- monoclinic NiPt<sub>2</sub>TiSi<sub>4</sub> (Pm), under biaxial strain of +2.4% in the (010) plane, other dimensions fixed: PET-OMat-S (machine-learned potential) total energy per atom referenced to zero strain 17.01 meV per atom, avg. in-plane stress (+ = tension) 7.158 GPa